Calculated properties

Formula, Symmetry, Functional, Remark, Highest zone-center phonon frequency [cm⁻¹]
Co3Rh3Pt2, Pmm2, MACE-MPA-0 (machine-learned potential), without LO-TO splitting, 229
ScNbZr6, P-6m2, PET-OMat-S (machine-learned potential), without LO-TO splitting, 207
Zr2Pd2Sn, P4/mbm, PBEsol, without LO-TO splitting, 226
ZnPb3S4, R-3m, PET-OMAD-S (machine-learned potential), without LO-TO splitting, 257